Calculated properties

## MoOCl adsorbed on Mo/N-terminated β-Mo2N(001)
rev-vdW-DF2 results
zero-point energy change on adsorption: 0.06 eV
net Bader charge on the adsorbate: -0.75 e
work function change on adsorption (one adsorbate per 1.08 nm²): 0.14 eV
highest harmonic wavenumber of the adsorbate: 724 cm-1